{"formula": "Na2Ge2O5", "sg": "P21/c", "case": "(001) surface", "xc": "DFT (r2SCAN)", "IP [eV]": 5.4}
{"formula": "ZnGeO3", "sg": "C2/m, monoclinic", "xc": "DFT (PBEsol)", "crystal density [g cm⁻³]": 5.56, "E_hull (compound itself excluded from the hull) [meV/atom]": 72}
{"formula": "Bi2B3Br3", "sg": "I4/mcm", "case": "(112) surface", "xc": "r2SCAN+rVV10", "surface energy σ [J/m^2]": 0.1}
{"formula": "AlLi5Cs6As2Te2Se2", "sg": "Pccm, orthorhombic", "xc": "r2SCAN+rVV10", "mean atomic volume [Å³ per atom]": 30}
{"formula": "MgNaSCl", "sg": "Pnma, orthorhombic", "case": "(001) slab", "xc": "DFT (r2SCAN)", "surface energy σ [J/m^2]": 0.4}
{"formula": "Rb13K4CuC18O18N18", "sg": "C2", "xc": "hybrid DFT (HSE06)", "calculated lowest direct bandgap [eV]": 4.96, "calculated energy gap including spin-orbit interaction [eV]": 4.92}
{"formula": "(SF6)(F2)", "sg": "P-1", "xc": "r2SCAN+rVV10", "formation energy per atom [eV per atom]": -1.5}
{"formula": "Ni7CoSi8", "sg": "P-1, triclinic", "case": "(01-1) slab, no spin", "xc": "DFT (r2SCAN)", "surface energy σ [J/m^2]": 2.0}
{"formula": "Ba7Bi8GeCl40", "sg": "P2", "xc": "HSEsol", "formation energy per atom [eV per atom]": -1.6}
{"formula": "Ga4ZrLu", "sg": "I-4m2, tetragonal", "case": "(118) slab", "xc": "DFT (r2SCAN)", "WF [eV]": 4.0}
{"formula": "KTa2Mo2Si8N16", "sg": "Cmcm", "xc": "DFT (r2SCAN)", "shear modulus μ [GPa]": 55, "tensile modulus [GPa]": 140}
{"formula": "CrB2", "sg": "P6_3/mmc, hexagonal", "xc": "DFT (r2SCAN)", "remark": "the magnetic order is undecided", "total magnetic moment per atom [μB per atom]": 0.0}
{"formula": "TlNb8Hf4Si12Sb8Te4", "sg": "Cmmm, orthorhombic", "xc": "r2SCAN+rVV10", "mean specific surface energy of the Wulff polyhedron [J/m^2]": 0.65, "area fraction of the dominant facet family in the Wulff shape [%]": 71, "flatness of the crystal's equilibrium form": 5.15, "elongation of the Wulff shape": 1.01, "Wulff shape sphericity Ψ": 0.62, "formation energy of a 5 nm nanoparticle [eV per atom]": -0.414}
{"formula": "InCa2LiSi2", "sg": "Pnma, orthorhombic", "xc": "DFT (r2SCAN)", "mean atomic volume [Å³ per atom]": 22}
{"formula": "MoAc6O12", "sg": "R-3, rhombohedral", "xc": "DFT (r2SCAN)", "mean atomic volume [Å³ per atom]": 18}
{"formula": "CdTi4As6O24", "sg": "P-1, triclinic", "xc": "hybrid DFT (HSE06)", "calculated VBM–CBM gap [eV]": 4.4}
{"formula": "B3S4Br", "sg": "P3_121, trigonal", "case": "Be substitutional on B", "xc": "r2SCAN+rVV10, against HSE06's band edges", "remark": "relaxed again to a volume 8% smaller than its try's", "donor ionisation energy (EC − ED) [eV]": 2.78}
{"formula": "CdCaGe2N4", "sg": "I-4, tetragonal", "xc": "evGW0 from r2SCAN", "minimum vertical QP gap in eigenvalue-only self-consistent GW with fixed W (evGW0) [eV]": 2.96}
{"formula": "Al2Cu2Si5Se10", "sg": "C2, monoclinic", "xc": "r2SCAN+rVV10", "formation energy per atom [eV per atom]": -0.5}
{"formula": "Zr2Si2SbSe", "sg": "P4/nmm", "xc": "DFT (r2SCAN)", "mean atomic volume [Å³ per atom]": 19}
{"formula": "Al6Be5Si5As16", "sg": "P-4, tetragonal", "xc": "hybrid DFT (HSE06)", "calculated lowest direct bandgap [eV]": 1.29, "calculated energy gap including spin-orbit interaction [eV]": 1.20, "crystal density [g cm⁻³]": 3.93, "E_hull (compound itself excluded from the hull) [meV/atom]": 36}
{"formula": "ThCr2Si2-type SrCo2Si2", "sg": "I4/mmm", "xc": "DFT (r2SCAN)", "mean atomic volume [Å³ per atom]": 17}
{"formula": "IrReSi2", "sg": "Fm-3m, cubic", "xc": "DFT (r2SCAN)", "mean atomic volume [Å³ per atom]": 13}
{"formula": "Nb7Cu3O19", "sg": "P6_3/m, hexagonal", "case": "(10-10) slab", "xc": "DFT (r2SCAN)", "remark": "may be polar", "surface energy σ [J/m^2]": 0.9}
{"formula": "BeRh3Y", "sg": "Pm-3m, cubic", "case": "neutral Y monovacancy, Y-rich", "xc": "DFT (r2SCAN)", "defect formation energy [eV]": 2.4}
{"formula": "SrNdCoSi", "sg": "P4/nmm", "xc": "r2SCAN+rVV10, with faces that a learned potential relaxed and DFT didn't", "energy of formation of a 5 nm nanocrystal based on surface slabs optimised with an ML potential instead of DFT [eV per atom]": -0.279}
{"formula": "CdLi2SiTe4", "sg": "Pmn2_1, orthorhombic", "xc": "HSE06+D3", "calculated VBM–CBM gap [eV]": 2.3}
{"formula": "InPt2Cs2", "sg": "R-3m, rhombohedral", "case": "(0001) slab", "xc": "r2SCAN+rVV10", "WF [eV]": 2.0}
{"formula": "Nb13Hg3N12", "sg": "P-6m2, hexagonal", "xc": "DFT (r2SCAN)", "crystal density [g cm⁻³]": 9.44, "E_hull (compound itself excluded from the hull) [meV/atom]": 234, "cohesive energy (E_coh) [eV per atom]": 6.00, "DOS at EF [per eV per atom]": 0.41}
{"formula": "AsTe3", "sg": "P1, triclinic", "xc": "r2SCAN+rVV10", "formation energy per atom [eV per atom]": 0.0}
{"formula": "chalcopyrite CuGaS2", "sg": "I-42d", "xc": "DFT (r2SCAN)", "formation energy per atom [eV per atom]": -0.7}
{"formula": "Re3Ta3O", "sg": "Fd-3m, cubic", "xc": "DFT (r2SCAN)", "crystal density [g cm⁻³]": 17.79, "E_hull (compound itself excluded from the hull) [meV/atom]": 407, "cohesive energy (E_coh) [eV per atom]": 7.64, "DOS at EF [per eV per atom]": 0.90}